Calculated properties

Cl₄MgMn in P2/m / r2SCAN+rVV10 / ΔH_f: -1.94 eV/atom